First-principles data

Crystal; Symmetry; lab value; Method; Remark; Result
Zr3Nb2Sn2Si; Ima2; -; the RPA on formation and cohesion (on r²SCAN's orbitals); from hcp Zr and white Sn; formation energy by the RPA -0.62 eV per atom
antiperovskite Mn3AgN; Pm-3m; -; the RPA on formation and cohesion (on r²SCAN's orbitals); from α-Mn; formation energy by the RPA -0.23 eV per atom
WC-type vanadium(III) nitride; P-6m2; VN (Fm-3m): formation enthalpy -217.5 kJ/mol (298 K); the RPA on formation and cohesion (on r²SCAN's orbitals); -; formation energy by the RPA -1.18 eV per atom
Sr2C3; C2/m; -; the RPA on formation and cohesion (on r²SCAN's orbitals); -; "formation energy by the RPA -0.17 eV per atom; cohesive energy by the RPA 5.05 eV per atom"
SiB5C; C2/m; -; the RPA on formation and cohesion (on r²SCAN's orbitals); -; "formation energy by the RPA -0.02 eV per atom; cohesive energy by the RPA 5.67 eV per atom"
Pd4In3Ge; Im-3m; -; the RPA on formation and cohesion (on r²SCAN's orbitals); from fcc In; formation energy by the RPA -0.48 eV per atom
Ti2CO; R-3m; -; the RPA on formation and cohesion (on r²SCAN's orbitals); from hcp Ti; formation energy by the RPA -1.87 eV per atom
dicopper selenide; P4_32_12; Cu2Se (phase not stated): formation enthalpy -59.4 kJ/mol (298 K), cohesive energy 3.34 eV per atom (heats of formation); the RPA on formation and cohesion (on r²SCAN's orbitals); -; "formation energy by the RPA -0.17 eV per atom; cohesive energy by the RPA 3.13 eV per atom"
TiTaO3F3; R3; -; the RPA on formation and cohesion (on r²SCAN's orbitals); from hcp Ti; formation energy by the RPA -3.24 eV per atom
ThCr2Si2-type BaRu2As2; I4/mmm; -; the RPA on formation and cohesion (on r²SCAN's orbitals); from grey As; formation energy by the RPA -0.73 eV per atom
Zr2(CN2)N2; P6_3/mmc; -; the RPA on formation and cohesion (on r²SCAN's orbitals); from hcp Zr; formation energy by the RPA -1.10 eV per atom
Sr2AlSbO6; Fm-3m; -; the RPA on formation and cohesion (on r²SCAN's orbitals); -; "formation energy by the RPA -2.84 eV per atom; cohesive energy by the RPA 5.21 eV per atom"